First-principles data

| Compound | Symmetry | Method | α_V/3 at 300 K (r2SCAN, full QHA) [ppm/°C] | Percentage of the positive CTE contribution offset by negative-Grüneisen modes at 300 K (r2SCAN) [%] |
|---|---|---|---|---|
| PtSnS | Pca2_1 | DFT-r2SCAN | 8.3 | 0.00 |
| pyrophanite (manganese titanate) | R-3 | DFT-r2SCAN | 8.9 | 0.00 |
| HfTiN2 | R-3m | r2SCAN+rVV10 | 6.9 | 0.00 |
| Ti2SiN | P6_3/mmc | DFT-r2SCAN | 8.8 | 0.00 |
| HfMoGe | Pnma | DFT-r2SCAN | 7.3 | 0.00 |
| ZrInSn | Cmcm | DFT-r2SCAN | 13.5 | 0.00 |
| FeGaTeO6 | P-31c | DFT-r2SCAN | 7.7 | 0.00 |
| Sr5La5CuNi4O20 | P1 | DFT-r2SCAN | 12.4 | 0.00 |
| Zr5Sn3N | P6_3/mcm | DFT-r2SCAN | 10.0 | 0.00 |
| double perovskite Sr2InTaO6 | - | DFT-r2SCAN | 8.4 | 0.00 |